crystal  symmetry  theory  result  lab value
β-boron oxide  -  the RPA on formation and cohesion (on r2SCAN's orbitals)  formation energy E_f at the RPA level -2.58 eV/atom; RPA cohesive energy 6.29 eV/atom  B2O3 (phase not stated): formation enthalpy -302 kcal/mol (298 K, crystalline), cohesive energy 754.43 kcal/mol (single crystal, atomization enthalpy at 298.15 K)
ZrNbMoN5  P21/c  r2SCAN meta-GGA  volume 13.3 A^3/atom  -